Calculations on SrAgAs [P6̄m2, no. 187] with hybrid DFT (HSE06) yield a formation energy per atom of -0.84 eV/atom.
Calculations on Cd₂Al₂S₄Se [P3̄m1, no. 164] with vdW-DF-cx yield a formation energy per atom of -0.90 eV/atom.
Calculations on Ti3Ru [Fm-3m] with DFT (LDA) (remark: doubtful) yield a formation energy per atom of -0.30 eV/atom.
Calculations on Rb₂Ag₂SnSe₄ [C222, no. 21] with PET-MAD-S 1.6 (machine-learned potential) yield a formation energy per atom of -0.72 eV/atom.
With RPA@PBEsol, we obtain for MnFe [Pm3̄m, no. 221] (remark: doubtful: it includes the strain energy of another functional's geometry) a formation energy per atom of 0.12 eV/atom.
With hybrid DFT (HSE06), we obtain for TaCu3 [Fm-3m] a formation energy per atom of 0.18 eV/atom.
Calculations on Sr₂ZrRuO₆ [Fm3̄m, no. 225] with DFT-PBEsol yield a formation energy per atom of -2.63 eV/atom.
With DFT-PBEsol, we obtain for Fe₃Co₄Ni₅ [Pmm2, no. 25] a formation energy per atom of -0.04 eV/atom.